First-principles data

At the DFT (LDA) level, CdIn2S4 (I-4) (on the lattice of CdGa2S4) shows a calculated lowest direct bandgap of 1.219 eV. As measured, unstrained CdIn2S4 (Fd-3m) has a smallest direct gap of 2.47 eV (300 K, photovoltaic effect).